First-principles data

formula, symmetry, functional, remark, enthalpy of mixing ΔH_mix from the Fm-3m end members BaTe and SrTe [meV/atom]
Ba3SrTe4, Pm-3m, PBE, doubtful: it includes the strain energy of another functional's geometry, 19.07